Simulation summary

formula & symmetry & system & theory & remark & result \\
\hline
Al1 Pt5 Si1 & P4/mmm & Zn substituting for Al (ZnAl), 1-in-4 replacement & SOGGA11 & - & density of states within about 0.4 eV of the Fermi level 0.497 states/eV per atom \\
Al3 W1 & Fmmm & - & HSE06 & - & calculated band gap 0.00 eV \\
Ca1 Cd1 I4 & C2/m & sheet, 1L nanosheet & HSEsol & - & ionization energy 7.27 eV \\
Ga1 In2 P2 Sb1 & I-4m2 & - & r2SCAN+rVV10 & - & hole mass (harmonic mean over directions) 0.108 m_e \\
Nb5 Pd1 Ta2 & I4/mmm & neutral Ta on the Pd site (TaPd), 32-atom supercell, referenced to the pure elements & PBEsol & - & formation energy 0.58 eV \\
Al2 As7 Ga5 & Imm2 & Si substituting for Ga (SiGa) (site 3 of 3), 1-in-10 replacement & r2SCAN & - & lattice constant a 4.053 Å; lattice constant b 28.05 Å; lattice constant c 5.630 Å; mean distance from the doped site to its 4 nearest neighbours 2.402 Å; change in volume per atom 0.310 % \\
B-tantalum(V) oxide & C2/c & Ir substituting for Ta (IrTa), 1-in-8 replacement & r2SCAN & - & net spin moment of the cell 2 μB \\
MgCd2Zn3S6 & P31m & (10-10) surface, 11.7 Å film & HSE06 & - & electron affinity 3.49 eV \\
S4 Se2 Sn2 Ta1 & Cm & sheet, 1L nanosheet & HSE06+D3(BJ) & doubtful: it includes the strain energy of another functional's geometry & formation energy -0.51 eV/atom \\
Al6 Co5 Fe1 & Cmmm & (010) slab, slab thickness = 6.0 Å & HSE06 & - & density of states within about 0.2 eV of the Fermi level 0.230 states/eV per atom; spin polarisation near the Fermi level 53.51 %; largest spin moment on one atom 2.455 μB \\
Ag3 Pd12 V1 & P4/mmm & neutral vanadium on the Ag site (site 1 of 2), supercell of 32 atoms & MS-PBEl & doubtful: the cells may be in different spin or electronic states, so their differences needn't come from the stated change & density of states within about 0.4 eV of the Fermi level 1.001 states/eV per atom; net spin moment of the cell 3.9 μB \\
Cr1 Nb1 Te5 & P2₁/m & (010) slab, slab thickness = 9.3 Å & PBEsol & - & work function 4.87 eV \\
Pb4 S3 Se1 & Pmmn & (010) slab, slab thickness = 9.0 Å & PET-OMat-S (machine-learned potential) & - & surface energy 0.22 J/m2 \\
manganese gallium oxide & C2/m & (110) slab, slab thickness = 14.3 Å & LDA & not the ground state & ionization energy 4.70 eV \\
Si2 Ta1 Zr3 & Fmm2 & - & TM & - & density of states within about 0.4 eV of the Fermi level 0.463 states/eV per atom \\
Sb1 Sc1 Se3 & - & Ge substituting for Sb (GeSb) in a sheet, 1-in-4 replacement & SOGGA & doubtful & work function 5.56 eV \\
Ba2 Cu1 P2 Pd1 & P-6m2 & (11-20) slab, slab thickness = 6.2 Å & GAM & - & density of states within about 0.2 eV of the Fermi level 0.622 states/eV per atom \\
C5 Ti3 W1 Zr1 & R3m & Nb substituting for Zr (NbZr), 1-in-4 replacement & SOGGA & - & density of states within about 0.4 eV of the Fermi level 0.288 states/eV per atom \\
MgPd6Ag5 & Cmmm & (010) surface, 18.0 Å film & r2SCAN & - & density of states within about 0.2 eV of the Fermi level 0.433 states/eV per atom \\
Al1 Y4 Zn3 & Pmmm & Zr substituting for Y (ZrY) (next to 2 Al and 6 Zn), 1-in-16 replacement & r2SCAN & - & substitution energy 0.46 eV \\
Al1 Cu1 In1 & Ima2 & - & HSE06 & - & calculated band gap 0.00 eV \\
Ag2 Cd1 O4 & C2/c & Hg substituting for Cd (HgCd), 1-in-4 replacement & GW (G₀W₀@PBEsol) & - & calculated widest gap near the Fermi level 1.648 eV; calculated gap between filled and empty levels 1.648 eV \\
Pd4 Sc5 Si6 & C2/m & neutral O at an interstitial site (Oᵢ), supercell of 30 atoms & OFR2 & - & density of states within about 0.4 eV of the Fermi level 0.338 states/eV per atom \\
Ruddlesden-Popper K₃Ni₂F₇ & - & O substituting for F (OF) (site 3 of 3), 1-in-14 replacement & PBEsol & not the ground state & substitution energy 2.32 eV \\